Calculated properties

We ran optB88-vdW on CdI2-type PtSe$_{2}$ (under biaxial strain of -0.75% in the (0001) plane) (remark: doubtful: it relaxed to a cell whose proportions differ from the given one's by over 8%) and found that its density of states within about 0.2 eV of the Fermi energy is 0.157 states/eV per atom, its E$_{strained}$ − E$_{unstrained}$ is 1.106 meV/atom and its average in-plane normal stress (+ tensile, − compressive) is -1.154 GPa.